We ran MS0 on Ca2La4Sn2CN (I4/mmm) and found that its theoretical band-gap energy is 0.0 eV.

We ran PET-MAD-S 1.6+D3(BJ) (machine-learned potential) on Sr2YAgF8 (I4/mmm) and found that its bulk modulus B0 is 81 GPa.

We ran GAM on ScCu2Au2Sn (Imm2) and found that its DOS within ~0.4 eV of EF is 0.606 states/eV per atom.

We ran r2SCAN+rVV10 on Cd2Nb2S7 (C2/m) (remark: doubtful) and found that its reciprocal of the direction-averaged inverse hole effective mass is 0.536 m0.

We ran PBEsol on MgScTiCSn (Pmmm) (ε_[010] = +1.5%, uniaxial) and found that its theoretical band-gap energy is 0.0 eV.

When Ti3RuCN3 (R3m) (on the lattice of Ti3NbCN3) is calculated with HSE06, the theoretical band-gap energy is 0.0 eV.

We ran r2SCAN on BeHgZnS3 (Imm2) (+0.75% biaxial strain in the (100) plane) and found that its maximum distance from Hg to its first-shell neighbors is 2.548 Å and its (100) out-of-plane strain is -0.581 %.

When AgCuAl2Te4 (I-42m) is calculated with LDA, the theoretical band-gap energy is 0.6 eV.

When K3BAsP (Cc) is calculated with WC, the CBM effective mass is 0.63 m0.

When ZnVN2 (R-3m) (fixed MgVN2 cell) is calculated with BLYP, the DOS within ~0.2 eV of EF is 0.724 states/eV per atom and the average band velocity magnitude at EF is 2.413 10⁵ m/s.

We ran rMS-RPBEl on Ti2ZnSn (P4/mmm) and found that its DOS within ~0.2 eV of EF is 0.985 states/eV per atom and its average band velocity magnitude at EF is 2.707 10⁵ m/s.

When TiNbGaC (P-6m2) is calculated with r2SCAN, the cell volume per atom is 14 Å³/atom.